Crystal, Functional, Remark, Computed Tauc gap [eV], Refractive index at 633 nm
amorphous Hf53Ti24Lu15Sc8 oxide, r²SCAN with HSE06's shift, a learned potential made the glass, 4.50, 2.139